Task: estimate the LAK on r²SCAN geometries result for an O atom (bonded to 3 In and 1 Ga; 2.80 Å from the defect) at an O vacancy holding two H (charge +2; as one H on metal and a hydroxyl; the missing O was bonded to 1 In and 2 Ga; nearest metals In at 1.8 Å, Ga at 1.8 Å, Ga at 2.7 Å, Ga at 2.9 Å and Ga at 3.5 Å) in indium gallium oxide (amorphous, 3 In per 1 Ga) (remark: such values missed their lab check; a learned potential made the glass).
Answer: C_Q(¹⁷O) 3.06 MHz

Task: estimate the optB88-vdW//r²SCAN+rVV10 result for the reaction Ru(EtCp)2 → C14H17Ru* + H* (by C-H scission; Ru(EtCp)2 = bis(ethylcyclopentadienyl)ruthenium) at a full inhibitor layer of butylphosphonic acid (bound by BuPO3H2 → PC4H10O3* + ½ H2; 5.9 per nm²) on bare Mo(110) (1.54 nm² cell) (remark: not checked against measurements; a surface atom is drawn up, over an unknown barrier; an inhibitor lifts off the surface, over an unknown barrier; from a constrained structure, not a true saddle; includes a rearrangement of the surface; its electronic state is in doubt; the inhibitors move aside, over an unknown barrier).
Answer: transition-state energy relative to the separated reactants 8.42 eV, reaction barrier from the adsorbed state 9.11 eV and transition-state destabilization by the inhibitor (positive if raised), inhibited minus uninhibited surface at their respective best sites 10.91 eV

Task: estimate the r²SCAN result for a suspended (110)-oriented film, 1.13 nm in thickness, of MoSi<sub>2</sub> (molybdenum disilicide) (space group I4/mmm, tetragonal) (5 layers of atoms, upper face decorated with ordered oxygen adatoms (5.6 nm⁻²), J ∥ [1-1-1], T = 300 K) (remark: not checked against measurements).
Answer: width-normalized ballistic conductance 3.64 G₀/nm, ballistic conductance per unit area 0.249 ×10¹⁵ S/m², area-normalized ballistic conductance relative to bulk 1.84, conductivity normalised by its bulk value at the same constant τ 1.05 and ballistic conductance relative to the clean film along the same crystal direction 0.793

Task: estimate the r²SCAN ΔSCF on HSE06 geometries result for an Al atom (bonded to 3 N at 1.86 Å; 2.0 Å from the defect's centre; 6.0 Å into the Al0.25Ga0.75N from the interface at the Ga face (0001) of Al0.25Ga0.75N) at an N vacancy (charge +1; 6.1 Å into the Al0.25Ga0.75N from the interface at the N face (000-1) of Al0.25Ga0.75N) in a stack of Al<sub>0.25</sub>Ga<sub>0.75</sub>N(0001)–Al<sub>2</sub>O<sub>3</sub> interface structure (remark: atoms' shifts narrowly missed their lab check; one small model of the interface; the glass has partly ordered; the frozen core made Al's shifts 12% off in test molecules).
Answer: XPS binding-energy shift of Al 2p from the same atom's defect-free value 0.78 eV

Q: What does transition-state theory on PBE0-D3(BJ) give for the gas-phase reaction AlCl2(NHEt) → AlCl2(NH2) + C2H4 (remark: not checked against measurements)?
A: The lg(k∞/s⁻¹) at T = 200 °C is -20.8, the lg(k∞/s⁻¹) at T = 300 °C is -14.8 and the lg(k∞/s⁻¹) at T = 400 °C is -10.5.

Task: estimate the r²SCAN+rVV10//rev-vdW-DF2 result for the reaction Sc(acac)2* + H* → Sc(acac)* + Hacac* on Sc/Si-terminated ScSi(010) (axes c < a < b) (Hacac: acetylacetone (enol), acac: acetylacetonate) (remark: this method puts whole depositions too far uphill; the program warned about an electronic state).
Answer: reaction energy at infinite separation of the adsorbed species 2.65 eV

Task: estimate the RPBE//rev-vdW-DF2 result for the reaction Rh(CH3C(O)CHC(CH2)O)(acac)2* → Rh(acac)2* + CH3C(O)CHC(CH2)O* on Rh(111) (acac: acetylacetonate) (remark: this method puts whole depositions too far uphill).
Answer: reaction energy at infinite separation of the adsorbed species -0.82 eV

Q: What does rev-vdW-DF2 give for the reaction Ir(CH2CHCH2)(CO)3* + H* → Ir(CO)3* + CH3CHCH2* on Ir(211) precovered with 5.5 H per nm² (1.82 nm² cell) (remark: this method missed its lab check on clean surfaces' barriers; only an estimate, as no saddle converged; the clean surface's value is doubtful)?
A: The change in transition-state energy from the clean surface, with both energies relative to the gas is 1.21 eV.

Task: estimate the DLPNO-CCSD(T)/CBS//B3LYP-D4 plus ωB97M-V/SMD solvation result for the aqueous cleavage of the Ge-H bond of GeF3-H by HF (3 further explicit waters, etchant at 1 mol/L, associative path) (remark: this method missed its lab check; the change with temperature is unreliable; ωB97M-V's barriers for Ge and SiGe are far above those from measured etch rates).
Answer: decadic logarithm of the Eyring–Polanyi rate per bond in s⁻¹ at 80 °C with etchant at 1 mol dm⁻³ -4.7

Q: What does ωB97M-V/SMD//B3LYP-D4 give for H<sub>3</sub>O⁺-assisted Si–O bond cleavage by HF in the low-k organosilicate cluster model Si(CH<sub>3</sub>)<sub>2</sub>(OH)-OH in aqueous solution (direct mechanism with no adduct intermediate, 3 additional explicit waters, preformed etchant complex at 1 mol/L) (remark: this method missed its lab check)?
A: The gas-phase electronic energy component of the Gibbs free energy of activation at 25 °C is -81.2 kJ/mol, the continuum solvation component of the Gibbs free energy barrier at 25 °C is 75.9 kJ/mol, the zero-point energy contribution to the Gibbs free energy of activation at 25 °C is 9.1 kJ/mol, the thermal contribution to the activation enthalpy (excluding zero-point energy) at 25 °C is -0.4 kJ/mol and the entropic barrier −TΔS‡ at 25 °C is 53.5 kJ/mol.

Q: What does RPBE//r²SCAN+rVV10 give for the reaction Hf-O-H* + LaCp3 → Hf-O-La(C5H5)2* + CpH (next cycle's ligand exchange; following O-H* + HfCl4 → O-HfCl3* + HCl and then O-HfCl3* + H2O → O-HfCl2(OH)* + HCl and then O-HfCl2(OH)* + H2O → O-HfCl(OH)2* + HCl and then O-HfCl(OH)2* + H2O → O-Hf(OH)3* + HCl; the grafted Hf is bonded to one O and one OH of the surface) on alpha-cristobalite SiO<sub>2</sub> (101) surface, single silanol coverage 4.9 /nm² (lateral cell area of 1.63 nm²) (remark: not checked against measurements)?
A: The energy of adsorption before reaction, with negative values for bound states is 0.18 eV, the E(separated products) − E(separated reactants) is 0.05 eV, the energy of reaction from isolated reactants to isolated products, at the best site identified is -0.37 eV, the reaction energy excluding product desorption (separated reactants to adsorbed products) is 0.06 eV and the desorption energy of the gas-phase product is -0.01 eV.

Task: estimate the r²SCAN+rVV10 result for single Ru atom on freestanding pristine monolayer 1T-SnS<sub>2</sub> (transition-state structure for through-plane migration across the sheet).
Answer: deformation energy of the sheet 4.65 eV

Task: estimate the r²SCAN result for an O vacancy defect in InGaZnO<sub>4</sub> (IGZO) (space group P2/m, monoclinic) (Ga and Zn ordered in rows, charge 0, on the O site with 2 Ga at 1.88 to 2.15 Å and 2 Zn at 1.97 Å, atom: O with 2 Ga at 1.86 to 1.92 Å and 2 Zn at 2.01 to 2.28 Å, 2.6 Å from the defect) (remark: the vacancy's electrons may be shared out unevenly).
Answer: ground-state Bader charge of O -1.30 e and defect-induced change in the Bader charge on oxygen 0.00 e

Task: estimate the HSE06 on r²SCAN geometries result for a Zn atom (bonded to 3 O; to 4 O without the defect; 1.58 Å from the defect) at an O vacancy (charge 0; the missing O was bonded to 3 In and 1 Zn; nearest metals Zn at 1.6 Å, In at 1.9 Å, In at 2.5 Å, In at 2.9 Å and In at 3.1 Å) in amorphous In-Ga-Zn-O (In:Ga:Zn = 3:1:2) (remark: such values missed their lab check; a learned potential made the glass; it may ionize in a larger cell).
Answer: zinc-67 quadrupolar coupling C_Q 22.6 MHz

Task: estimate the ωB97M-V//ωB97X-D3(BJ) result for the breakup of the free negative ion ReO<sub>2</sub>Cl<sub>3</sub>⁻ into ReO<sub>2</sub>Cl<sub>2</sub>⁻ and Cl fragments (remark: not checked against measurements; far from the other functionals).
Answer: dissociation energy at 0 K 2.79 eV

Task: estimate the rev-vdW-DF2//r²SCAN+rVV10 result for the reaction O-H* + SiH3(NiPr2) → O-SiH3* + HNiPr2 (first ligand exchange) on Ge(100)-(2×1) with 0.5 ML OH and 0.5 ML H, one of each per dimer, every OH on the same side of the dimer row (lateral cell area of 1.28 nm²) (remark: not checked against measurements; the by-product is still bonded).
Answer: reaction energy excluding product desorption (separated reactants to adsorbed products) -0.50 eV